- Ti2CoIrGe2 (Pmc21): LDA enthalpy of formation -0.73 eV/atom
- C22H12N2O2S (P-1, No. 2), at 0.5 GPa: DD-r2SCANH calculated electronic band gap 2.37 eV
- CIP (Pmmn): r2SCAN+D3(BJ) electron effective mass 0.70 m_0
- In1 Sb1 Se3 (Cc, No. 9): PBEsol ρ 5.732 g cm⁻³, average distance from each atom to its closest neighbor 2.615 angstrom, lattice constant a 11.08 angstrom, unit cell dimension b 6.898 angstrom, c-axis lattice parameter 7.311 angstrom, β (conventional cell) 101.0 °; vs observed: In1 Sb1 Se3 (α, orthorhombic): density 6.07 g/cm³
- Ge7 Se6 Te1 (C2/m, No. 12), at 3 GPa: PET-OMat-S (machine-learned potential) volume per atom 22.2 Å^3/atom
- Fe1 Pt1 (Pmma, No. 51): r2SCAN DOS within ~0.4 eV of EF 0.711 states/eV per atom, largest atomic spin magnetic moment 3.201 Bohr magnetons; vs observed: Fe1 Pt1 (CuAuI type, P4/mmm): ordered moment 2.8 μB (for Fe, 300 K, ordered, moment parallel to c, neutron diffraction)
- ScTiCu4Ga2 (P4/mmm): rMS-RPBEl total magnetic moment per atom 0.12 μ_B/atom
- Co1 O7 S2 (P-1, No. 2): AM05 total magnetic moment per atom 0.30 μ_B/atom
- Mo1 Pt3 (Pm-3m, No. 221): r2SCAN ρ 18.35 g cm⁻³, average distance from each atom to its closest neighbor 2.793 angstrom, lattice constant a 3.950 angstrom, average distance from the Mo site to its 12 nearest neighbors 2.793 angstrom
- Br2 I1 V1 (Ama2, No. 40), spins up-down-up-down: rev-vdW-DF2 total magnetic moment per atom 0.00 μ_B/atom
- Gd1 O1 Si1 (C2/m, No. 12): PBEsol total magnetic moment per atom 0.00 μ_B/atom
- Ag9 Zn1 (Pmmm, No. 47): LDA (remark: doubtful: the k-mesh, or the interpolation on it, may be too coarse) DOS within ~0.2 eV of EF 0.284 states/eV per atom
- GaBiSe2 (R-3m), on the lattice of GaBiTe2: LDA DOS within ~0.2 eV of EF 0.018 states/eV per atom
- Au2 Cd1 La1 Zn2 (P-3m1, No. 164), +2.25% uniaxial strain along [11-20]: SevenNet-0 (machine-learned potential) energy relative to the unstrained structure 1.706 meV/atom, σ (uniaxial, tension positive) 1.138 GPa
- Ge1 Hg3 O4 (P1, No. 1): PBEsol volume per atom 18.1 Å^3/atom
- Co1 Cu3 Pt4 (I4/mmm, No. 139): EAM (force field) bulk elastic modulus 204 GPa
- Co1 Fe3 Mn2 (C2/m, No. 12): HSE06 (remark: doubtful: the run may have ended in a false, metastable or unconverged electronic or spin state) DOS within ~0.2 eV of EF 0.445 states/eV per atom, spin polarisation of the electronic states near the Fermi level -25.72 %, largest atomic spin magnetic moment 2.868 Bohr magnetons
- TiNi4Pt5 (P4/mmm): vdW-DF-C09 DOS within ~0.2 eV of EF 1.426 states/eV per atom, spin polarisation of the electronic states near the Fermi level -32.33 %, largest atomic spin magnetic moment 0.644 Bohr magnetons
- Hf1 Ru1 Sc1 (Pmmm, No. 47), +1.5% uniaxial strain along [010], other dimensions held: r2SCAN DOS within ~0.4 eV of EF 0.766 states/eV per atom, energy relative to the unstrained structure 2.464 meV/atom, σ (uniaxial, tension positive) 3.038 GPa
- Cu6 Pb1 Pt1 (P-6m2, No. 187): r2SCAN ρ 11.92 g cm⁻³, average distance from each atom to its closest neighbor 2.581 angstrom, lattice constant a 5.412 angstrom, c-axis lattice parameter 4.304 angstrom, average distance from the Pb site to its 12 nearest neighbors 2.723 angstrom
- Na9 P1 Te3 (Pm-3m, No. 221): HSE06 calculated smallest direct gap 1.488 eV
- Fe3 Ga1 Zn2 (P4/mmm, No. 123): r2SCAN (remark: doubtful: the cell is unstable against strain in DFT) single-crystal elastic constant C11 129.2 GPa, single-crystal elastic constant C12 159.9 GPa, single-crystal elastic constant C13 79.64 GPa, single-crystal elastic constant C33 240.9 GPa, single-crystal elastic constant C44 27.42 GPa
- delafossite AgInO2 (R-3m, No. 166), -3% biaxial strain in the (11-20) plane: GLLB-SC mh* (harmonic average over directions) 0.923 m_0
- Cu3 Nb2 Ti2 (P3m1, No. 156): HSE06 enthalpy of formation 0.04 eV/atom
- Ge1 Pb4 S2 Se3 (R-3m, No. 166): PBEsol volume per atom 25.9 Å^3/atom
- O8 S1 Te1 Zn2 (P-4m2, No. 115): HSE06 calculated electronic band gap 4.47 eV
- wurtzite ZnTe (P63mc), -1.6% biaxial strain in the (10-10) plane: PBEsol electron effective mass 0.12 m_0; vs observed: unstrained ZnTe (cubic, F-43m): electron mass 0.122 m_e
- K2 S3 Si1 (C2/m, No. 12): PBEsol mh* (harmonic average over directions) 1.901 m_0
- TaPt7 (I4/mmm): PBEsol+SOC (remark: doubtful) DOS within ~0.2 eV of EF 0.790 states/eV per atom
- Co2 Ni2 Sn1 U1 (Imm2, No. 44): HSE06 (remark: doubtful: the average over energy may be far from the value at the Fermi level itself, and can even change the other way) DOS within ~0.2 eV of EF 0.545 states/eV per atom
- YRhC (P42/mmc): r2SCAN bulk elastic modulus 145 GPa
- Au1 Li4 (I4/m, No. 87): r2SCAN ρ 4.666 g cm⁻³, average distance from each atom to its closest neighbor 2.720 angstrom, lattice constant a 6.233 angstrom, c-axis lattice parameter 4.117 angstrom, average distance from the Li site to its 12 nearest neighbors 2.840 angstrom